Computed values

1. rhombohedral Cs₂Rb₂BeAs₂ [R3̄m]: HSE06 bulk modulus 14 GPa
2. BSe [R-3m], -1% biaxial strain in the (0001) plane: LDA theoretical band gap 1.75 eV
3. GdSF [P4/nmm]: PBEsol net moment 2.33 μB/atom
4. monoclinic ordered In₁.₅Ga₀.₅NAs [Cm]: PBEsol energy of formation -0.03 eV/atom
5. monoclinic CuPdAg₄ [C2/m]: r2SCAN (remark: without LO-TO splitting) top optical phonon 195 cm-1
6. triclinic AgSeO₄ [P1̄], on the lattice of AgSO4: PBEsol density of states within about 0.4 eV of the Fermi level 0.343 states/eV per atom
7. trigonal Ge₃C [P3m1]: r2SCAN density 5.570 g/cm³, mean distance to the nearest neighbour 2.127 Å, lattice constant a 3.604 Å, lattice constant c 6.092 Å, mean distance from the C site to its 4 nearest neighbours 2.124 Å
8. cubic ordered Mg₀.₅Zn₀.₅Y [Fm3̄m]: WC density of states within about 0.2 eV of the Fermi level 1.098 states/eV per atom, mean Fermi velocity 2.498 10⁵ m/s
9. tetragonal ordered Al₀.₅In₀.₅N [P4̄m2], +2% uniaxial strain along [100]: SOGGA11 lowest optical phonon at the zone centre (negative if imaginary) 200.9 cm⁻¹
10. tetragonal SrCu₂P [I4̄m2]: r2SCAN phonon-limited resistivity at 300 K 65.5 μΩ cm
11. rhombohedral Na₂ScO₆Br [R3̄]: rVV10 elastic constant C13 66.63 GPa, elastic constant C33 192.8 GPa, elastic constant C44 63.57 GPa, Poisson's ratio (Hill average) 0.254, longitudinal speed of sound in a polycrystal 7.242 km/s, transverse speed of sound in a polycrystal 4.157 km/s
12. cubic Nb₆GaBi [Pm3̄]: MACE-MPA-0 (machine-learned potential) (remark: without LO-TO splitting) top optical phonon 209 cm-1
13. hexagonal NaAgF₂ [P6₃/mmc]: TASK onset of strong absorption (10 per μm) 5.858 eV, reflectance at 589 nm 4.040 %, refractive index at 589 nm 1.503, extinction coefficient at 589 nm 0.000, refractive index at 193 nm 1.737, extinction coefficient at 193 nm 0.337
14. rhombohedral ordered Sc₀.₂₅Al₀.₇₅N [R3m], +1.5% biaxial strain in the (0001) plane: vdW-DF volume 12.1 Å³/atom
15. orthorhombic MgZn₅GeO₈ [Immm]: r2SCAN density 6.015 g/cm³, mean distance to the nearest neighbour 2.018 Å, lattice constant a 5.992 Å, lattice constant b 5.997 Å, lattice constant c 8.479 Å, mean distance from Mg to its 6 nearest neighbours 2.112 Å
16. cubic Ti₃Ir [Fm3̄m]: r2SCAN (remark: doubtful: the cells may be in different spin or electronic states, so their differences needn't come from the stated change) energy of formation -0.56 eV/atom